## monoclinic zirconium(IV) oxide (space group P2₁/c, monoclinic), Sr-Cl pair (SrZr–ClO), charge +3, on the O site with 3 Zr at 2.05 to 2.16 Å, atom: Cl with 4 O at 1.71 to 2.11 Å, 3 Zr at 2.55 to 3.11 Å and 1 Sr at 3.09 Å, part of the defect
PBEsol ΔSCF on r²SCAN geometries results
remark: such values missed their lab check, which had only other elements
ΔEB(Cl 2p) relative to Cl_O (q = +1): 4.03 eV